Within HSE06, zinc germanium nitride [#189] is found to have a calculated least direct gap of 2.82 eV. Measurements on ZnGeN2 (Pna21) find a band gap of 3.4 eV (vapor-liquid-solid grown, photoluminescence). Within HSE06, VCsN₂ [#227] is found to have a calculated least direct gap of 1.30 eV. Zr₆CsBCl₁₄ [#64] was studied in HSE06, where its calculated least direct gap equals 1.88 eV. Within HSE06, Bi₅LaO₉ [#8] is found to have a calculated least direct gap of 2.13 eV and a calculated band gap with spin-orbit coupling of 2.06 eV. Within HSE06, Ga2ZrSe2S2 [P3m1] is found to have a calculated least direct gap of 1.79 eV, a calculated band gap with spin-orbit coupling of 1.30 eV, a density of 3.97 g/cm³ and an energy above competing phases of 4 meV/atom. Within HSE06, Te₃SO₁₂ [#2] is found to have a calculated least direct gap of 2.01 eV. BaYSnP3 [C2/m] (no spin) was studied in r²SCAN, where its calculated least direct gap equals 0.61 eV. Within HSE06, ZnCa₂Sb₂ [#122] is found to have a calculated least direct gap of 0.95 eV and a calculated band gap with spin-orbit coupling of 0.33 eV.